With LDA, we obtain for Zr₃N₂O₃ [Cmc2₁] (-2% (100) biaxial strain) a calculated band gap of 2.55 eV.